## SbAlO3 (Cm)
r2SCAN+rVV10 results
direction-averaged hole mass mh (harmonic mean): 0.966 mₑ